Calculated properties

NbCoSi [Pnma, no. 62]; DFT-PBEsol; DOS near EF (about ±0.4 eV): 0.532 states/eV per atom
Ti3CrAl2C2 [P3m1, no. 156]; HSEsol+SOC; DOS near EF (about ±0.4 eV): 0.318 states/eV per atom
Hf5Sn4 [P6_3/mcm, no. 193], Bi_{Sn} (8-fold site), sublattice concentration 1/16; OFR2; DOS near EF (about ±0.4 eV): 0.499 states/eV per atom
Ta3Si5C8 [Pm], Sb substituting for Si (site 4 of 5), 1 in 10; DFT-HSE06; DOS near EF (about ±0.4 eV): 0.225 states/eV per atom
HfTiInN [P-3m1, no. 164], neutral Hf_{Ti}, simulation box of 32 atoms; N12; DOS near EF (about ±0.4 eV): 0.448 states/eV per atom
Y2HfN3 [P-3m1, no. 164], Zr_{Hf}, sublattice concentration 1/4; DFT-HSE06; DOS near EF (about ±0.4 eV): 0.158 states/eV per atom
Ru2Ni3CuAl6 [P4mm, no. 99], neutral Cu_{Al} (site 1 of 6), simulation box of 48 atoms; HISS; DOS near EF (about ±0.4 eV): 0.285 states/eV per atom
Au3In4Sb2 [P3m1, no. 156], neutral Vac_{Sb} (10-fold site), simulation box of 36 atoms; DFT-HSE06; DOS near EF (about ±0.4 eV): 0.320 states/eV per atom